First-principles data

DD-RSH-CAM gives Pd on C's site in C in Fd-3m a PL FWHM (300 K, electron capture, initial charge +1) of 0.39 eV.
DD-RSH-CAM gives a Mn dopant on a W site in 2H-WS2 in P63/mmc (remark: this method missed its lab check on levels) a PL FWHM (300 K, electron capture, initial charge 0) of 0.21 eV.
DFT-HSE06 predicts that Ta on Ga's site in beta-Ga2O3 in C2/m (on the 4i site with 6 O neighbours at a mean 2.00 Å) (remark: a lower state may be missing) has a PL band width W(300 K) for hole capture by the +1 state of 0.69 eV.
DFT-HSE06 gives an Au dopant on a Mo site in 2H-MoS2 a PL FWHM (300 K, electron capture, initial charge 0) of 0.16 eV.
DFT-HSE06 gives Cl on F's site in α-AlF3 in R-3c a PL FWHM (300 K, electron capture, initial charge +1) of 0.85 eV.
DFT-HSE06 gives a Fe dopant on a C site in 4H-SiC (lattice site of multiplicity 2 and Wyckoff letter a, bonded to 4 Si, bond lengths averaging 1.89 Å) (remark: this method missed its lab check on levels) a PL band width W(300 K) for hole capture by the 0 state of 0.48 eV.
DFT-HSE06 predicts that the As interstitial in zincblende GaP in F-43m (remark: a lower state may be missing; this method missed its lab check on levels) has a PL band width W(300 K) for hole capture by the -1 state of 0.27 eV.
DD-RSH-CAM gives the Ta interstitial in cubic Dy2O3 (remark: a lower state may be missing; an unsure finite-size correction; a charge may not be stable; this method missed its lab check on levels) a PL band width W(300 K) for hole capture by the +4 state of 0.71 eV.